[r²SCAN ΔSCF on r²SCAN+rVV10 geometries] pristine tungsten (110) substrate, surface W atom (bonded to 10 W, and to Cl and Ti of the adsorbate; 0.1 Å above the adsorbate-free surface's top heavy atom; one of 3 alike) beside the adsorbed product of the step TiCl4 → TiCl3* + Cl*, areal coverage of 0.88 per square nanometer (remark: its lab check passed, but had no case like this; the product may have lower forms): W 4f7/2 binding energy (referenced to the Fermi level, calibrated to one measured line) = 31.29 eV, W 4f7/2 relative binding energy (substrate line set to zero) = -0.10 eV, W 4f7/2 initial-state shift vs. the substrate line = 0.02 eV, final-state contribution to the W 4f7/2 core-level shift relative to the substrate peak = -0.12 eV